DFT results

According to MS-PBEl, RuNi$_3$Ge$_2$ in Pmc2$_1$, no. 26 has an average DOS within approximately ±0.4 eV of the Fermi level of 0.640 states/eV per atom.
According to r2SCAN, MgZn$_2$N$_2$ (11$\bar{2}$0) in P$\bar{3}$m1, no. 164 (d$_{slab}$ = 8.3 Å) has an EA of 4.43 eV.
According to r2SCAN, Ta$_6$SbAs$_8$P$_3$ in Cm, no. 8 (intermediate pair configuration) (remark: doubtful: the reference from which the result counts may be unsound) has an E$_{int}$ of the pair (< 0 for attraction) of -0.127 eV.
According to vdW-DF-cx, CaZn$_2$GaAl (100) in Imm2, no. 44 (d$_{slab}$ = 6.1 Å) (remark: doubtful: it includes the strain energy of another functional's geometry) has a surface formation energy of 1.40 J/m².
According to PBEsol, La3Al2Ge4 in C2/m has a mean atomic volume of 22.5 Å3/atom.
According to PBEsol+DMFT, the (001) surface of Co3PdNi in Cmcm (4.0 Å film) has a largest lasting magnetic moment of any d shell in the paramagnetic regime of 1.495 Bohr magnetons, a maximum instantaneous local moment of a d shell of 1.847 Bohr magnetons and a mass enhancement m*/m of 3.468.
According to MEAM (force field), MnFe$_2$Ni (110) in P4mm, no. 99 (d$_{slab}$ = 6.9 Å) has a surface formation energy of 2.04 J/m².
At the mBEEF level, the (10-10) surface of Rh2Co in P-3m1 (9.1 Å film) shows an average DOS within approximately ±0.2 eV of the Fermi level of 1.226 states/eV per atom, an electron spin polarization in an energy window around E$_F$ of -19.47 % and a maximum spin magnetic moment on a single atom of 2.105 Bohr magnetons.
At the HSE06 level, YbAl$_2$Si$_2$ (11$\bar{2}$0) in P$\bar{3}$m1, no. 164 (d$_{slab}$ = 4.1 Å) shows a calculated smallest valence-to-conduction band gap at the same k-point of 1.120 eV.
At the HSE06 level, GaAlPAs in Pmm2, no. 25 shows a calculated largest spacing between adjacent energy levels near the Fermi level of 1.937 eV and a calculated energy of the lowest unoccupied state relative to the highest occupied state of 1.937 eV.
According to HSE06, PtAuAgZn in P4mm, no. 99 has an average DOS within approximately ±0.4 eV of the Fermi level of 0.236 states/eV per atom.
According to LDA, a (001) slab of SnS (tin monosulfide) in P4/nmm, no. 129 (d$_{slab}$ = 11.5 Å) (remark: doubtful: it includes the strain energy of another functional's geometry) has a surface formation energy of 0.32 J/m².
According to MACE-MPA-0+D3(BJ) (machine-learned potential), the point defect Ge$_{\mathrm{In}}$ in CuHg$_2$InS$_4$ in Pmn2$_1$, no. 31 (1/4 substitution) has a ΔE$_{sub}$ of 1.07 eV.
According to PBEsol, MgVN$_2$ (10$\bar{1}$0) in R$\bar{3}$m, no. 166 (d$_{slab}$ = 6.7 Å) has an E$_{vac}$ − E$_F$ of 4.24 eV.
According to LDA, Nb$_2$Ru$_2$CN in Imma, no. 74 has an average DOS within approximately ±0.4 eV of the Fermi level of 0.686 states/eV per atom.
According to HISS, InGa$_3$N$_3$As (010) in Cm, no. 8 (d$_{slab}$ = 3.5 Å) has a calculated energy gap of 3.40 eV.
At the HSE06 level, the point defect Ge$_{\mathrm{Al}}$ in Y$_2$ScAlN$_4$ in I$\bar{4}$, no. 82 (1/4 substitution) (remark: doubtful) shows a total spin magnetic moment of the cell of 0.000 Bohr magnetons and a maximum spin magnetic moment on a single atom of 0.000 Bohr magnetons.
According to HSEsol, NiIn$_3$ (100) in P4$_2$/mnm, no. 136 (d$_{slab}$ = 16.9 Å) has an average DOS within approximately ±0.2 eV of the Fermi level of 0.366 states/eV per atom.
According to MS-PBEl, AgCu$_6$In in P$\bar{6}$m2, no. 187 has an average DOS within approximately ±0.4 eV of the Fermi level of 0.263 states/eV per atom.
At the HSE06 level, Zr$_3$Pd$_2$In (110) in P4/mmm, no. 123 (d$_{slab}$ = 8.9 Å) shows an E$_{vac}$ − E$_F$ of 3.81 eV.
At the r²SCAN+D4 level, a neutral N vacancy (site 1 of 3) in Ga6N5P in R3 (24-atom cell, from the pure elements) (remark: doubtful: it includes the strain energy of another functional's geometry) shows a defect formation energy of 3.41 eV.
At the PBEsol level, the (11-20) surface of Ga2AlBAs4 in R3m (5.8 Å film) shows a VBM depth below vacuum of 4.73 eV.
At the BEEF-vdW level, the (100) surface of TaCo3 in I4/mmm (3.6 Å film) shows an E$_{vac}$ − E$_F$ of 4.40 eV.
At the HSE03 level, the (100) surface of HfWS4 in P21 (11.3 Å film) shows a VBM depth below vacuum of 5.10 eV.
According to HSE12s, Ta$_{10}$Nb (001) in C2/m, no. 12 (d$_{slab}$ = 7.1 Å) has an average DOS within approximately ±0.2 eV of the Fermi level of 0.772 states/eV per atom.
At the r²SCAN+rVV10 level, the point defect Re$_{\mathrm{Nb}}$ in ilmenite lithium niobate (1/8 substitution) (remark: doubtful: the run may have ended in a false, metastable or unconverged electronic or spin state) shows a ΔE$_{sub}$ of 5.51 eV.
According to HLE17, the neutral point defect Cu$_{\mathrm{i}}$ in RuGaF$_6$ in R$\bar{3}$, no. 148 (supercell size: 32 atoms) has a total spin magnetic moment of the cell of 3 Bohr magnetons and a maximum spin magnetic moment on a single atom of 0.705 Bohr magnetons.
According to PBEsol, Ba$_2$CPNBr$_2$ in Cm, no. 8 has a mean atomic volume of 29.3 Å3/atom.
At the v2-sregTM level, HfTiSb in P4/nmm, no. 129 shows an average DOS within approximately ±0.4 eV of the Fermi level of 0.646 states/eV per atom.
At the HSE06 level, a 2D sheet of Mo$_2$SeTe$_3$ in Cm, no. 8 (layer count 3) shows an electron effective mass m* of 0.63 m0.
According to PBEsol, Ti$_5$Al in Cmmm, no. 65 has an incompressibility of 119 GPa.
At the PBEsol level, Li$_2$SeO$_4$ (lithium selenate) in P4$_1$22, no. 91 shows a volumetric mass density of 3.815 g/cm3, an average nearest-neighbor distance of 1.819 angstrom, a unit-cell parameter a of 5.875 angstrom, a lattice parameter c of 7.912 angstrom and a mean separation ⟨d⟩ between selenium and its 6 closest neighbors of 1.839 angstrom.